Computed values

Compound & Method & Nearest-neighbour distance to O at the saddle point for the most facile hop [Å] & Transition-state height above the clean surface's topmost atom, for the lowest-barrier hop [Å] & net Bader charge at the saddle point of the lowest-energy hopping path [e] & Size of the adatom's Hirshfeld spin moment at the activated state of the easiest hop [μ_B] \\
\hline
single Au adatom on clean MgO(100) & r²SCAN+rVV10 & 2.71 & 2.26 & -0.28 & 0.67 \\